{"compound": "Ru(OH)F4 adsorbed on the Ru(0001) surface", "method": "rev-vdW-DF2", "shortest bond between an Ru atom of the adsorbate and an Ru atom of the surface [Å]": 2.53, "shortest adsorbate-to-substrate F–Ru bond distance [Å]": 2.09, "shortest adsorbate-to-substrate O–Ru bond distance [Å]": 2.09, "maximum Ru–F bond distance in the adsorbate [Å]": 2.11, "Ru–O bond distance in the adsorbate [Å]": 2.00, "O–H bond distance in the adsorbate [Å]": 0.98}